First-principles data

We ran DFT-HSE06 on a vacancy of Ge in α-quartz GeO2 (space group P3121) (net spin 0 μB at charge 0 and 1 μB at charge -1, in a metastable form at charge 0) (remark: a lower electronic state was found; it has rearranged away from the named sites; one charge is never the lowest (negative U); one vibration describes it poorly; from an extrapolated curve; such barriers missed their lab check, and real ones can be far lower) and found that its E_b,n (classical, CC diagram, q = 0 before capture) is 1.13 eV, its Marcus barrier for electron capture in charge state 0 is 0.23 eV and its Marcus barrier height for hole trapping at the defect with charge -1 is 0.02 eV. When C on O's site next to Fe on Ga's site in beta-Ga2O3 (space group C2/m) (charge +1, spin 2, on the Ga site with 6 O at a mean 2.00 Å and the O site with 3 Ga at a mean 1.87 Å, about Cs symmetry, nucleus: Fe with 5 O at 1.93 to 2.10 Å and 1 C at 2.09 Å, part of the defect and with the most spin) is calculated with r2SCAN on HSE06 geometries (remark: may be spin-contaminated), the net unpaired spin inside the atomic Voronoi polyhedron is 3.813 electrons. We ran harmonic transition-state theory on r2SCAN+rVV10//rev-vdW-DF2 on the reaction SiHCl3* → SiHCl2* + Cl* on Si-terminated CoSi2(111) precovered with 2.7 Me-amd per nm² (1.49 nm² cell, Me-amd: N,N'-dimethylacetamidinate) (remark: the same calculation in rev-vdW-DF2 missed its lab check on clean surfaces' barriers; the layer has a lower arrangement that the search missed; the barrier may be too low, as DFT didn't follow the whole path) and found that its log10 of the forward rate coefficient in s⁻¹ at 200 °C is 3.0, its log10 of the forward rate coefficient in s⁻¹ at 300 °C is 4.9, its log10 of the forward rate coefficient in s⁻¹ at 400 °C is 6.2 and its log10 of the probability of reaction per impinging gas molecule at 300 °C, provided the layer does not block it is -7.8. When the La-Y pair (La_Al–Y_Al) in corundum (aluminium oxide) (charge +1, spin 1/2, about C1 symmetry, nucleus: Al with 6 O at 1.84 to 1.97 Å, 1.87 Å from the atom with the most spin) is calculated with PBEsol on HSE06 geometries (remark: the isotropic part lacks core polarization), the a_iso(²⁷Al) is -8.13 MHz and the axial part b of the aluminum-27 hyperfine interaction (A∥ = A_iso + 2b) is 0.57 MHz. We ran LAK on r2SCAN geometries on an In atom (bonded to 4 O; to 5 O without the defect; 2.61 Å from the defect) at an O vacancy holding two H (charge +2; as one H on metal and a hydroxyl; the missing O was bonded to 1 In, 1 Ga and 2 Zn; nearest metals Ga at 1.9 Å, Zn at 2.0 Å, In at 2.6 Å, Ga at 3.3 Å and Zn at 3.5 Å) in non-crystalline In–Ga–Zn oxide with [In]:[Ga]:[Zn] = 1:1:4 (remark: such values missed their lab check, which had only other elements; a learned potential made the glass; the structure isn't a minimum in HSE06) and found that its QCC C_Q for In-115 is 297 MHz. When an ordered monolayer of the thiol C6HF5S (R-SH → RS* + ½ H2, R = pentafluorophenyl) on uncoated RuAl(110) substrate (3.99 molecules per nm², 2 per cell) is calculated with optB88-vdW on rev-vdW-DF2 geometries (remark: this kind of calculation missed its lab check; r2SCAN+rVV10's magnetism here may be an artefact; such changes were mostly too negative; noisy by about 0.05 eV; a packing with broken molecules is lower, so the layer may not last), the Φ_coated − Φ_uncoated is 0.40 eV. When an O atom (bonded to 3 In and 1 Ga; 3.95 Å from the defect) at interstitial H (charge -1; as H on metal; nearest metals In at 1.8 Å, In at 1.9 Å, Zn at 2.7 Å, Zn at 3.0 Å and In at 3.2 Å) in non-crystalline In–Ga–Zn oxide with [In]:[Ga]:[Zn] = 2:1:1 is calculated with LAK on r2SCAN geometries (remark: such values missed their lab check; a learned potential made the glass; usually not the lowest form at this charge; the sign means little, as η is near 1), the oxygen-17 quadrupolar coupling C_Q is -1.92 MHz. When an interstitial Na atom (Na_i) in hexagonal hafnium diboride (HfB2) (space group P6/mmm) is calculated with RPBE on r2SCAN geometries (remark: not checked against measurements; may not be converged with the cell's size), the heat of solution of Na from bulk sodium is 12.68 eV. We ran DFT-r2SCAN on Rh on Au's site in AuAl2 (space group Fm-3m) (rich limits set by the pure elements or spontaneous vacancies, ignoring other compounds) (remark: not checked against measurements) and found that its solution energy of Rh under Au-rich conditions, relative to bulk Rh is -0.85 eV and its solution energy of Rh under Al-rich conditions, relative to bulk Rh is -2.30 eV. When the adsorbed product of the step O-SiHMe(OEt)* + O3 → O-SiMe(OEt)(OOOH)* (earlier: SiHMe(OEt)2 binds at O-H and loses OEt as EtOH) on silanol-terminated SiO2 (α-cristobalite, (101) face) with 4.9 single ≡Si–OH sites per nm² (coverage 0.61 per nm²) is calculated with r2SCAN on r2SCAN+rVV10 geometries (remark: the product may have lower forms), the change in vacuum level on adsorption (after minus before) is -0.43 eV. When AlN:Zr with compensating cation vacancies, layered hexagonal with the layers fixed flat, cation-site fractions 6.25% Zr and 2.08% vacant (clamped to the wurtzite phase's (0001) plane at +1% biaxial strain, one quasi-random Al44Zr3N48 cell) is calculated with HSE06 on r2SCAN+rVV10 geometries (remark: not checked against measurements), the valence band maximum relative to that of the wurtzite film, aligned at the anions is 0.24 eV and the anion-aligned CBM shift from the wurtzite film is 0.14 eV. When SiHCl3 on Br-covered, Si-terminated TiSi2(111) (C54 phase, Br coverage 8.8 nm⁻²) (1.36 nm² cell) is calculated with optB88-vdW//rev-vdW-DF2 (remark: the same calculation in rev-vdW-DF2 missed its lab check on clean surfaces; the surface itself rearranges; a pose with a barely broken bond is lower; an adsorbed state may be short-lived; the layer has a lower arrangement that the search missed; the search may have missed a lower arrangement of the layer; may include a further rebuilding of the surface; the layer is metastable), the ΔΔE_ads vs. clean surface (positive = weaker binding) is -0.03 eV. When the dissociation of aqueous [Sn(H3SiO4)(OH)3(H2O)2] into H⁺ and [Sn(H3SiO4)(OH)4(H2O)]⁻ (ligand, in any protonation state: silicate) is calculated with DLPNO-CCSD(T)/CBS//B3LYP-D4 plus ωB97M-V/SMD solvation with no outer waters and a literature proton hydration energy (remark: the same calculation in ωB97M-V/SMD missed its lab check; the method's mean absolute error on like measurements is 4.4 log units), the acidity constant pK_a at 25 °C is 4.3. When the gas-phase ligand exchange Pt(acac)2 + Al(CH3)2Cl → Pt(acac)Cl + Al(acac)(CH3)2 (acac: acetylacetonate) is calculated with ωB97X-D3(BJ), the internuclear separation of the reacting Pt–O bond in the first reactant is 1.99 Å, the Mayer bond index for the Pt-O bond that reacts in the first reactant is 1.21, the first reactant's Hirshfeld charge on platinum is 0.34 e, the length of the reacting Al–Cl bond in the second reactant is 2.11 Å, the BO_Mayer(Al–Cl) of the reacting bond in reactant 2 is 1.14 and the q_Hirshfeld(Al) in reactant 2 is 0.58 e. When aqueous cleavage of the Hf-O bond in Hf(OH)3-OZr(OH)3 (cluster model of doped or mixed HfO2) by HF with H3O⁺ (3 further explicit waters, etchant at 1 mol/L, its parts already together, a path on which the metal first binds the new group) is calculated with ωB97M-V/C-PCM//B3LYP-D4 (remark: this method missed its lab check; includes the metal's uptake of water; the metal may hold too few waters; forms with a further bridge, which can be much lower, were left out), the complexation free energy at 25 °C (reactant complex minus separated reactants) is -197.1 kJ/mol, the Gibbs energy ΔG at 25 °C of transition state 2 (2 hydrogen transfers) referenced to infinitely separated reactants is -194.3 kJ/mol and the ΔG(separated reactants → Hf-O cleavage TS3) at 25 °C is -189.1 kJ/mol. We ran RPBE//rev-vdW-DF2 on the dissociation of adsorbed RhCl(CO)2 into adsorbed Rh(CO)2 and Cl on CH3-precovered Rh(211) (7.5 CH3 per nm²) (1.07 nm² cell) (remark: the layer rearranges into a higher form than its reference, and a lower one may exist; the barrier may be too high, as the path starts above the reactants' lowest state; the saddle has no imaginary mode on a rigid slab; the reactant is unbound in this method, so this means little) and found that its transition-state energy relative to the adsorbed reactant is 0.23 eV. We ran DFT-HSE06 on substitutional Pt on the In site (Pt_In) in monoclinic ordered In0.125Al0.875N (space group Cm) (an ordered alloy) and found that its PL band width W(300 K) for hole capture by the -1 state is 0.53 eV. We ran HSE06 at r2SCAN's lattice on the Ge-N pair (Ge_In–N_O) in bixbyite indium sesquioxide (charge +3, C1 symmetry) and found that its nitrogen–oxygen bond distance in the defect center is 1.339 Å. We ran DFT-r2SCAN on a Ga atom (bonded to 4 O; 2.50 Å from the defect) at an O vacancy holding one H (charge -1; as H on metal; the missing O was bonded to 2 Ga and 1 Zn; nearest metals Ga at 1.7 Å, Zn at 2.0 Å, Ga at 2.5 Å, Zn at 3.0 Å and Ga at 3.1 Å) in amorphous gallium zinc oxide with an atomic Ga:Zn ratio of 2:1 (remark: such values missed their lab check; a learned potential made the glass; metals trap two of the electrons) and found that its ⁷¹Ga quadrupole coupling C_Q (eQV_zz/h) is 31.1 MHz and its quadrupole asymmetry parameter η is 0.79. When an O-vacancy–H complex near the interface of non-crystalline Al2O3 on ZnO(11-20) (0.5 Å into the ZnO from interface 1) is calculated with DFT-HSE06 (remark: one site in one model; not checked against measurements), the binding energy (positive if bound) relative to interstitial H 5.5 Å into the ZnO, Fermi level at the CBM of ZnO is 1.51 eV. We ran DFT-r2SCAN on the As-O pair (As_C–O_C) in cubic carbon (C) (space group Fd-3m) (charge +1, Cs symmetry, atom: the defect's O, with 2 C and 1 As as neighbours) and found that its Einstein frequency along the stiffest axis (all other atoms fixed) is 875 cm-1, its Einstein wavenumber along the intermediate principal axis (all other atoms fixed) is 828 cm-1 and its Einstein wavenumber along the softest principal axis (all other atoms fixed) is 491 cm-1. When the product complex for the gas-phase ligand-exchange reaction NiCl2 + Zn(C2H5)2 → Ni(C2H5)Cl + Zn(C2H5)Cl (triplet) is calculated with ωB97X-D3(BJ), the r(Ni–Cl) of the scissile bond is 2.28 Å, the Ni-Cl Mayer bond order (bond broken by the reaction) is 0.55, the r(Zn–C) of the scissile bond is 4.58 Å, the Zn-C Mayer bond order (bond broken by the reaction) is 0.00, the Ni-C internuclear distance for the bond formed in going from reactants to products is 1.94 Å and the Mayer bond order (MBO) of the Ni–C bond created during the reaction is 1.01. When In:MgZnO2 (Pmc2₁) at [In] = 6.6×10²⁰ cm⁻³, i.e. 3.12% of the Zn sites (ordered alloy, periodic array of neutral dopants, at the undoped r2SCAN lattice, no spin-orbit coupling) is calculated with LAK on r2SCAN geometries (remark: not checked against measurements), the free-electron density normalized to the dopant density (n/N_dop) is 1. When the Si–Si bond of the Si cluster SiF3–SiH3 oxidized by aqueous H2O2 in the presence of F⁻ (3 further explicit waters, etchant at 1 mol/L, its parts already together, multistep oxidation) is calculated with ωB97M-V/C-PCM//B3LYP-D4 (remark: this method missed its lab check; the change with temperature is unreliable), the per-bond log10 TST rate (rate in s⁻¹) for 1 M preassociated etchant at T = 80 °C is 2.5. When Si on Ga's site next to a vacancy of Ga in wurtzite GaN (space group P63mc) (net spin 2 μB at charge 0 and 1 μB at charge -1) is calculated with DFT-HSE06 (remark: the spin is unsure; other motions may carry the capture; the carrier moves to other atoms on the way, and a lower barrier may exist; the carrier changes its orbital on the way; such barriers missed their lab check, and real ones can be far lower), the Marcus barrier height for hole trapping at the defect with charge -1 is 0.41 eV. When O on N's site at the intrinsic stacking fault on (111) in AlN (space group F-43m) (charge +1, relative to its site in the bulk on the polar fault's lower-energy side) is calculated with PBEsol on rescaled r2SCAN geometries (VASP) (remark: not checked against measurements; uncertain by about 0.02 eV from the potential step across the fault), the site energy at 0.3 Å from the fault center toward the anion face (hexagonal stacking) is 0.315 eV, the E_seg (hexagonal stacking, 2.2 Å from the fault midplane toward the cation face) is 0.075 eV and the site energy at 4.7 Å from the fault center toward the cation face (cubic stacking) is 0.004 eV. When the Si-O pair (Si_La–O_i) in A-lanthanum(III) oxide (charge 0, spin 1/2, about C1 symmetry, nucleus: O with 4 La at 2.31 to 2.54 Å, part of the defect, 5.75 Å from the atom with the most spin) is calculated with PBEsol on HSE06 geometries (remark: this charge is never the stable one), the ¹⁷O A_iso is 0.00 MHz, the anisotropic part b of the ¹⁷O hyperfine interaction (A∥ = a_iso + 2b) is -0.08 MHz, the electric quadrupole interaction constant eQV_zz/h of O-17 is -1.20 MHz and the net unpaired spin inside the atomic Voronoi polyhedron is 0.000 electrons. We ran transition-state theory with Eckart tunneling on ωB97M-V//ωB97X-D3(BJ) on the gas-phase ligand exchange Sn(N(CH3)2)4 + Al(CH3)3 → Sn(N(CH3)2)3(CH3) + Al(N(CH3)2)(CH3)2 (remark: not checked against measurements; overstated, as the saddle lies below the reactants) and found that its log10(k_∞/k_coll) at 100 °C is -0.1, its log10(k_∞/k_coll) at 200 °C is -0.8, its log10(k_∞/k_coll) at 300 °C is -1.7 and its log10(k_∞/k_coll) at 400 °C is -2.3. When the reaction W-O + H2S → W-SH + H-O of one molecule with one W-O bond in WO3 glass (mean over 3 typical bonds) is calculated with r2SCAN on r2SCAN+rVV10 geometries (remark: barely checked against measurements; a learned potential made the glass; its cells are open ones, with large voids; probably about 0.2 eV too low, to judge by coupled cluster on molecules; the search is unsure in glasses with a metal; at some sites the attacked bond doesn't fully break; at some sites a higher saddle may lie on the way), the E(TS) − E(free molecule) − E(empty glass) is 0.86 eV. When an Al atom (bonded to 3 O at 1.77 to 1.79 Å and 1 N at 1.78 Å; bonded to the added N; 5.1 Å into the amorphous Al2O3 from the interface) at an O vacancy with added N (charge -1; 5.3 Å into the amorphous Al2O3 from the interface) in a stack of amorphous Al2O3/amorphous InGaZn4O7 heterostructure is calculated with PBEsol ΔSCF on HSE06 geometries (remark: atoms' shifts narrowly missed their lab check; one small model of the interface; the frozen core made Al's shifts 12% off in test molecules), the Al 2p binding energy shift relative to the average inside the defect-free amorphous Al2O3 is -0.99 eV, the initial-state contribution to the Al 2p core-level shift relative to the mean line position inside defect-free amorphous Al2O3 is -0.91 eV and the core-hole screening part of the aluminum 2p XPS peak shift from the mean position inside the defect-free amorphous Al2O3 layer is -0.08 eV. When an O atom (bonded to 3 In and 1 Zn; 3.62 Å from the defect) at interstitial H (charge +1; as a hydroxyl; nearest metals In at 2.6 Å, In at 2.7 Å, In at 2.8 Å, In at 2.9 Å and In at 3.0 Å) in amorphous indium zinc oxide with an atomic In:Zn ratio of 2:1 is calculated with DFT-r2SCAN (remark: such values missed their lab check; a learned potential made the glass), the oxygen-17 quadrupolar coupling C_Q is 3.29 MHz and the quadrupole asymmetry parameter η is 0.36. We ran r2SCAN on HSE06 geometries on the Mg-Y pair (Mg_Zr–Y_Zr) in monoclinic zirconium oxide (space group P2_1/c) (charge 0, spin 1/2, about C1 symmetry, nucleus: Mg with 6 O at 1.98 to 2.30 Å, part of the defect, 2.3 Å from the atom with the most spin) (remark: the isotropic part lacks core polarization) and found that its isotropic hyperfine constant a(²⁵Mg) is 0.45 MHz and its axial component b of the ²⁵Mg hyperfine tensor (A_∥ = A_iso + 2b) is -0.27 MHz.